Computed values

1. Si2N2O [Cmc21], F on O's site next to P on Si's site, charge +1, spin 1/2, about C1 symmetry, nucleus: N with 1 P at 1.64 Å and 2 Si at 1.76 to 1.77 Å, 1.64 Å from the atom with the most spin: DD-PBE0 on HSE06 geometries isotropic ¹⁴N hfcc 15.6 MHz, dipolar hyperfine coupling T of ¹⁴N (A∥ = A_iso + 2T) 5.66 MHz, ¹⁴N NQCC -2.74 MHz, atomic spin population (Voronoi partitioning) 0.098 electrons
2. c-boron nitride, B-on-N antisite defect, charge 0, spin 1, about Cs symmetry, nucleus: N with 4 B at 1.55 to 1.58 Å, 2.6 Å from the atom with the most spin, mean of 2 alike: r²SCAN on HSE06 geometries (remark: the ground state is unsure; in a test radical the isotropic part was over 25% off the all-electron value) isotropic ¹⁴N hfcc 4.91 MHz, dipolar hyperfine coupling T of ¹⁴N (A∥ = A_iso + 2T) 1.56 MHz
3. wurtzite aluminum nitride, Al-site Tc, charge -2, spin 2, about Cs symmetry, nucleus: N with 3 Al at 1.81 to 1.82 Å and 1 Tc at 2.28 Å, 2.28 Å from the atom with the most spin, mean of 2 alike: PBEsol on HSE06 geometries isotropic ¹⁴N hfcc 3.51 MHz, dipolar hyperfine coupling T of ¹⁴N (A∥ = A_iso + 2T) -0.50 MHz, ¹⁴N NQCC -0.60 MHz, atomic spin population (Voronoi partitioning) 0.128 electrons
4. wurtzite GaN [P63mc], Ge on Ga's site next to Li on Ga's site, charge 0, spin 1/2, about Cs symmetry, nucleus: N with 4 Ga at 1.95 Å, 2.99 Å from the atom with the most spin: PBEsol on HSE06 geometries isotropic ¹⁴N hfcc 2.62 MHz, dipolar hyperfine coupling T of ¹⁴N (A∥ = A_iso + 2T) 2.85 MHz, ¹⁴N NQCC 0.30 MHz, atomic spin population (Voronoi partitioning) 0.053 electrons